NO adsorbate on the silicon-terminated (111) face of CoSi$_2$ already covered by 16.1 additional silicon atoms per square nanometer, cell cross-section 1.12 nm^2 / rev-vdW-DF2 / shortest N–Si bond length between adsorbate and surface: 1.75 Å / shortest O–Si bond length between adsorbate and surface: 1.74 Å / internal N-O bond length of the adsorbate: 1.49 Å
surface-bound NH on silicon-terminated C54-TiSi$_2$(111) / rev-vdW-DF2 / shortest N–Si bond length between adsorbate and surface: 1.78 Å / shortest N–Ti bond length between adsorbate and surface: 2.17 Å / internal N-H bond length of the adsorbate: 1.02 Å
MeNH2 adsorbed on bare NiSi(010), in the setting Pnma, whose b is the shortest axis, molecular adsorption, coverage 0.89 nm⁻² / vdW-DF2 (remark: the thin slab distorts; the surface is metastable, as it has a lower form) / shortest bond from adsorbate N to surface Si: 2.02 Å
CH$_3$NH(ads) on NbSi$_2$(10-12) with Si termination / rev-vdW-DF2 / shortest N–Si bond length between adsorbate and surface: 1.81 Å / shortest N–Nb bond length between adsorbate and surface: 2.31 Å / internal C-H bond length of the adsorbate: 1.10 Å / internal C-N bond length of the adsorbate: 1.48 Å / internal N-H bond length of the adsorbate: 1.03 Å
Co/Si-terminated CoSi(100) with adsorbed NH$_2$ / rev-vdW-DF2 / shortest N–Si bond length between adsorbate and surface: 1.82 Å / shortest N–Co bond length between adsorbate and surface: 2.06 Å / internal N-H bond length of the adsorbate: 1.02 Å
SiMe3(NMe2) adsorbed on bare Si(100), with buckled dimers (p(2×2)), molecular adsorption, coverage 0.85 nm⁻² / r2SCAN+rVV10 / shortest bond from adsorbate N to surface Si: 1.98 Å / maximum adsorption-induced Si–N bond length change: 0.128 Å / maximum adsorption-induced C–N bond length change: 0.050 Å / maximum adsorption-induced Si–C bond length change: -0.019 Å
aniline adsorbed on Si0.5Ge0.5(100)-(2×1), with one Cl on each dimer atom, molecular adsorption, coverage 0.82 nm⁻² / r2SCAN+rVV10 (remark: one random arrangement of the alloy) / shortest bond from adsorbate N to surface Si: 1.99 Å / shortest H-bond distance r(H···Cl), adsorbate N-H donor: 2.27 Å / maximum adsorption-induced C–N bond length change: 0.069 Å / maximum adsorption-induced N–H bond length change: 0.023 Å / largest change in carbon-carbon bond length on adsorption: -0.013 Å
Hdmap adsorbed on Si-terminated NiSi2(111), Hdmap: 1-dimethylamino-2-propanol / rev-vdW-DF2 / shortest N–Si bond length between adsorbate and surface: 2.09 Å / intra-adsorbate C–C bond length: 1.52 Å / internal C-O bond length of the adsorbate: 1.44 Å / d$_{max}$(C-N) within the adsorbate: 1.50 Å